Simulation summary

Within SG4, GaAuCa$_{4}$ (space group P4/mmm) (constrained to the Sr$_{4}$AuGa lattice) is found to have a density of states within about 0.2 eV of the Fermi level of 0.752 states/eV per atom.
Within HISS, GaCuSr (space group P4/nmm) is found to have a density of states within about 0.2 eV of the Fermi level of 0.531 states/eV per atom.
BiNiIn (space group F$\bar{4}$3m) was studied in PBEsol, where its density of states within about 0.2 eV of the Fermi level equals 0.419 states/eV per atom, its mean Fermi velocity equals 7.681 10⁵ m/s, its shear modulus (Hill average) equals 28.97 GPa, its Young's modulus (Hill average) equals 78.01 GPa, its elastic constant C11 equals 142.4 GPa and its elastic constant C12 equals 55.64 GPa.
Within PBEsol, Mo2Ag2Cu (space group I4mm) (at 8 GPa) is found to have a density of states within about 0.2 eV of the Fermi level of 0.657 states/eV per atom.
Within WC, TiVGe (space group I4/mmm) is found to have a density of states within about 0.2 eV of the Fermi level of 0.583 states/eV per atom.
Within r2SCAN+rVV10, In$_{2}$AuPd (space group P4/mmm) (pressurized to 5 GPa) is found to have a density of states within about 0.2 eV of the Fermi level of 0.246 states/eV per atom and a mean Fermi velocity of 11.30 10⁵ m/s.
Within LDA+SOC, Ag2Cu (space group P63/mmc) (on the lattice of Pt2Cu) is found to have a density of states within about 0.2 eV of the Fermi level of 0.265 states/eV per atom.
In$_{4}$NAs$_{2}$Sb (space group P3m1) was studied in LDA, where its density of states within about 0.2 eV of the Fermi level equals 0.140 states/eV per atom.
Within LDA, AlMgBa (space group I4/mmm) is found to have a density of states within about 0.2 eV of the Fermi level of 0.729 states/eV per atom.
TiW$_{2}$SiC$_{4}$ (space group P3m1) ((0001) biaxial strain, ε = -1%) was studied in r2SCAN+rVV10, where its density of states within about 0.2 eV of the Fermi level equals 0.455 states/eV per atom.
BiSnAg (space group F$\bar{4}$3m) was studied in PBEsol, where its density of states within about 0.2 eV of the Fermi level equals 0.357 states/eV per atom, its mean Fermi velocity equals 6.219 10⁵ m/s, its shear modulus (Hill average) equals 7.89 GPa, its Young's modulus (Hill average) equals 22.75 GPa, its elastic constant C11 equals 86.95 GPa and its elastic constant C12 equals 53.84 GPa.
GaHfAs (space group P4/nmm) was studied in r²SCAN, where its density of states within about 0.2 eV of the Fermi level equals 0.558 states/eV per atom, its Drude plasma energy (mean over directions) equals 5.872 eV, its Drude plasma energy (in the basal plane) equals 6.052 eV, its Drude plasma energy (along c) equals 5.495 eV, its resistivity times mean free path, ρλ (mean over directions) equals 10.17 10⁻¹⁶ Ω m² and its resistivity times mean free path, ρλ (in the basal plane) equals 9.794 10⁻¹⁶ Ω m².
LaNiGe2 (space group R-3m) was studied in PBEsol, where its density of states within about 0.2 eV of the Fermi level equals 0.365 states/eV per atom, its mean Fermi velocity equals 5.320 10⁵ m/s, its Drude plasma energy (mean over directions) equals 3.888 eV, its Drude plasma energy (in the basal plane) equals 3.928 eV, its Drude plasma energy (along c) equals 3.808 eV and its resistivity times mean free path, ρλ (mean over directions) equals 19.39 10⁻¹⁶ Ω m².
Within HSE12, MoSi2-type AlAu$_{2}$ (space group I4/mmm) is found to have a density of states within about 0.2 eV of the Fermi level of 0.199 states/eV per atom and a mean Fermi velocity of 13.56 10⁵ m/s.
Within PBEsol, ThCr2Si2-type Co$_{2}$SrSi$_{2}$ is found to have a density of states within about 0.2 eV of the Fermi level of 0.445 states/eV per atom, a Drude plasma energy (mean over directions) of 3.716 eV, a Drude plasma energy (in the basal plane) of 3.344 eV, a Drude plasma energy (along c) of 4.367 eV, a resistivity times mean free path, ρλ (mean over directions) of 17.79 10⁻¹⁶ Ω m² and a resistivity times mean free path, ρλ (in the basal plane) of 19.38 10⁻¹⁶ Ω m².
Within PBEsol, Sn$_{7}$C (space group P$\bar{4}$3m) ([001]–[110] shear strain: +4.5%) is found to have a density of states within about 0.2 eV of the Fermi level of 0.382 states/eV per atom, an energy relative to the unstrained cell of 3.745 meV/atom and a shear stress of 0.883 GPa.
Ta$_{2}$Se (space group P4/nmm) ((001) biaxial strain, ε = +2%) was studied in rVV10, where its density of states within about 0.2 eV of the Fermi level equals 0.639 states/eV per atom, its energy relative to the unstrained cell equals 13.71 meV/atom and its mean in-plane stress, positive in tension equals 5.684 GPa.
HfB (space group Pnma) (on the lattice of TiB) was studied in LDA, where its density of states within about 0.2 eV of the Fermi level equals 0.499 states/eV per atom.
Pd$_{2}$V$_{3}$ (space group I4/mmm) was studied in HSE06, where its density of states within about 0.2 eV of the Fermi level equals 0.557 states/eV per atom.
Within HLE17, GaCo$_{2}$Y$_{3}$ (space group P4/mmm) is found to have a density of states within about 0.2 eV of the Fermi level of 0.538 states/eV per atom, a spin polarisation near the Fermi level of -4.88 % and a largest spin moment on one atom of 1.532 μB.
InCuFeTi (space group F$\bar{4}$3m) was studied in PBEsol (remark: not the ground state), where its density of states within about 0.2 eV of the Fermi level equals 0.712 states/eV per atom, its mean Fermi velocity equals 2.988 10⁵ m/s, its spin polarisation near the Fermi level equals 4.13 %, its shear modulus (Hill average) equals 47.86 GPa, its Young's modulus (Hill average) equals 128.8 GPa and its elastic constant C11 equals 168.8 GPa.
Within HSE06, HfTiZr$_{2}$N$_{4}$ (space group I4/mmm) is found to have a density of states within about 0.2 eV of the Fermi level of 0.293 states/eV per atom.
Mo$_{2}$LaSi$_{2}$C (space group P4/mmm) (+2.4% [110] uniaxial strain) was studied in WC, where its density of states within about 0.2 eV of the Fermi level equals 0.476 states/eV per atom.
Within HSE06, Ga$_{3}$AgLa$_{2}$ (space group Cm) is found to have a density of states within about 0.2 eV of the Fermi level of 0.369 states/eV per atom.